Al3Pt2 (space group No. 164), off-center O on the Pt site
functional: r2SCAN meta-GGA
remark: not checked against measurements
formation energy relative to that of O's most stable site (extreme Pt-rich limit, where a native defect costs no energy): 0.03 eV
formation energy relative to that of O's most stable site (extreme Al-rich limit, where a native defect costs no energy): 0.00 eV
formation energy relative to that of O's most stable site (chemical potentials midway between their two extremes): 0.00 eV

ZrTi2H4 (space group Fd-3m), r2SCAN structure
functional: r2SCAN + Boltzmann transport with a constant mean free path
remark: this method missed its lab check; its Fermi surface is small, so slight doping could change this greatly; the bands' parts of the mean Hall coefficient nearly cancel, so unequal scattering could change even its sign
apparent carrier density from the size of the mean Hall coefficient at 295 K: 0.139 ×10²² cm⁻³
Hall mobility at 295 K per nm of mean free path: 1.80 cm²/(V s)

surface step cyclo[C(CH2CH3)(SiH2)CHCHCHCH]* → cyclo[C(CH2CH3)(SiH)CHCHCHCH]* + H* on the Ni-terminated δ-Ni2Si(100) surface, axes b < a < c
functional: harmonic transition-state theory on RPBE//rev-vdW-DF2
log10 of the forward rate constant in s⁻¹ (200 °C): 12.2
log10 of the forward rate constant in s⁻¹ (300 °C): 12.4
log10 of the forward rate constant in s⁻¹ (400 °C): 12.6
log10 of the backward rate constant in s⁻¹ (300 °C, per site at unit coverages): 11.6

the reaction CHOH* → CH* + OH* on Ir(111) precovered with 7.8 CH per nm², 1.03 nm² cell
functional: rev-vdW-DF2
remark: not checked against measurements
reaction energy (each species adsorbed separately): 0.00 eV

wurtzite GaN with Gd on 16.7% of the cation sites, (0001) film at -2% biaxial strain, one quasi-random Ga40Gd8N48 cell, lowest unconstrained path found for polarization reversal in 48 formula units
functional: r2SCAN+rVV10
remark: not checked against measurements
switching barrier: 96.9 meV per formula unit

an O vacancy near the interface of amorphous HfO2 on amorphous In3GaZn2O8, 5.5 Å into the amorphous In3GaZn2O8 from interface 2, at a site bonded to 1 Ga + 1 In + 1 Zn
functional: HSE06 hybrid DFT
remark: one site in one model
net spin moment (charge state 0): 0.00 μB
shortest distance across the vacancy, Zn-In (charge state 0): 2.77 Å

Ge–H bond cleavage in GeH3-H by F⁻ in aqueous solution, 1 M etchant, +3 explicit H2O, direct reaction, no adduct formed
functional: r2SCAN-D4/SMD//B3LYP-D4
remark: this method missed its lab check; ωB97M-V's barriers for Ge and SiGe are far above those from measured etch rates
Gibbs energy barrier at 25 °C (largest rise from the reactants or any minimum reached first): 151.9 kJ/mol
log10 of the Eyring rate per bond in s⁻¹ (25 °C, 1 mol/L of etchant): -13.8

gas-phase ion-pair formation e⁻ + GaMe2(OCH2CF3) → GaMe2⁺ + OCH2CF3⁻ + e⁻
functional: ωB97M-V//ωB97X-D3(BJ)
remark: not checked against measurements
thermochemical threshold energy at 0 K: 7.72 eV

clean (110) surface of molybdenum, tetrakis(dimethylamido)hafnium adsorbed on a full inhibitor layer of butanethiol (bound by BuSH → C4H9S* + ½ H2; 5.9 per nm²), 1.54 nm² periodic slab model
functional: transition-state theory on optB88-vdW//r2SCAN+rVV10
remark: not checked against measurements; with estimated vibrations
log10 of the rate constant of molecular desorption in s⁻¹ (150 °C): 10.8
log10 of the rate constant of molecular desorption in s⁻¹ (250 °C): 12.4

β-Ga2O3 (space group C2/m), Cr on Ga's site, charge +1, spin 1, on the Ga site with 6 O at a mean 2.00 Å, about Cs symmetry, nucleus: Cr with 6 O at 1.85 to 2.02 Å, part of the defect and with the most spin
functional: r2SCAN on HSE06 geometries
remark: transition-metal guests' couplings missed their lab check; the orbital term is left out, and may be large; in a test radical the isotropic part was over 25% off the all-electron value
axial ⁵³Cr hyperfine coupling b (A∥ = a + 2b): -8.19 MHz

silicon-I, complex formed by an interstitial nitrogen atom and a substitutional germanium atom, charge +1, atom: N with 3 Si at 1.70 to 1.78 Å, part of the defect
functional: PBEsol ΔSCF on r2SCAN geometries
remark: such values missed their lab check; one k-point can split like atoms by about 0.3 eV
core-level N 1s binding-energy shift (relative to N on Si's site at charge -1): 0.50 eV

MoO2Cl_ads → MoO2_ads + Cl_ads on silicon-terminated tetragonal MoSi2(112)
functional: harmonic transition-state theory on rev-vdW-DF2
remark: this method missed its lab check on barriers; the surface itself rearranges
log10 of the forward rate constant in s⁻¹ (200 °C): 8.7
log10 of the forward rate constant in s⁻¹ (300 °C): 9.4
log10 of the forward rate constant in s⁻¹ (400 °C): 9.8
log10 of the backward rate constant in s⁻¹ (300 °C, per site at unit coverages): 6.8